First-principles data

At the r2SCAN molecular dynamics level, the recoil ejection of SiCl from the surface of (100) silicon substrate, originally bare with buckled dimers in a p(2×2) pattern, that has taken up 3.4 × 10¹⁴ HCl/cm² (one run with SiCl recoiling as a unit at an initial 10.13 eV along the outward normal, bound to the surface by 3 Si–Si bonds, its Si starting 1.95 Å below the uppermost atom, 1.18 nm² supercell at 0 K) shows a force on the SiCl group directed back towards the surface at 9.46 fs of 3.53 eV/Å, a force on the SiCl group directed back towards the surface at 19.58 fs of 4.86 eV/Å, a force on the SiCl group directed back towards the surface at 32.64 fs of 3.84 eV/Å, a force on the SiCl group directed back towards the surface at 47.73 fs of 1.96 eV/Å, a force on the SiCl group directed back towards the surface at 65.33 fs of 1.72 eV/Å and a force on the SiCl group directed back towards the surface at 85.13 fs of 1.28 eV/Å.